Calculated properties

crystal	space group	system	theory	remark	result
surface reaction SiHCl3* → SiHCl2* + Cl* on silicon-terminated TaSi2(10-12) precovered with 7.9 CH3/nm²	-	1.53 nm² cell	harmonic transition-state theory on RPBE//rev-vdW-DF2	the surface itself rearranges; the layer has a lower arrangement that the search missed; the barrier may be too high, as the path starts above the reactants' lowest state; the layer rearranges into a higher form than its reference, and a lower one may exist; the barrier may be too low, as DFT didn't follow the whole path; the reactant is unbound in this method, so this means little	log10 of the rate constant of the forward reaction in s⁻¹ at 200 °C -11.5; log10 of the rate constant of the forward reaction in s⁻¹ at 300 °C -7.2; log10 of the rate constant of the forward reaction in s⁻¹ at 400 °C -4.2
clean AlN(0001)-2×2 with Al adatoms	-	reaction Al(CH3)3(g) → Al(CH3)2* + CH3* (dissociative adsorption; Al(CH3)2 goes to the Al rest atom and CH3 to the Al adatom) at an adatom and the nearest rest atom (bare Al and bare Al), 1.00 nm² cell	r²SCAN+rVV10	-	Al-Al distance in the product between the atoms that were meant to bond 2.99 Å
RuSi	Pm-3m	in compression along [110], other stresses relaxed	r²SCAN	run without spin, though a magnetic state lies lower at the highest stress; past the first instability in r2SCAN	Ru–Ru bond length (most elongated bond, 10% compressive strain) 3.006 angstrom; Ru–Ru bond length (most elongated bond, 12% compressive strain) 3.065 angstrom; Ru–Ru bond length (most elongated bond, 12.9% compressive strain) 3.101 angstrom; Ru–Ru bond length (most elongated bond, 14% compressive strain) 3.148 angstrom; Ru–Ru bond length (most elongated bond, 16% compressive strain) 3.245 angstrom
NiAl	Pm-3m	dissolved Bi, rich limits set by the pure elements or spontaneous vacancies, ignoring other compounds	PBEsol on r²SCAN geometries	the same calculation in r2SCAN missed its lab check; this route is in doubt	equilibrium activation energy Q for diffusion via Al vacancies in the Ni-rich limit, measured from its lowest-energy site 2.40 eV; Q (V_Al mechanism, equilibrium, Al-rich, from the most stable site) 3.52 eV